Computed values

Calculations on RbTe (Pbam) with HSE06 hybrid DFT yield a calculated minimum direct band gap of 1.721 eV.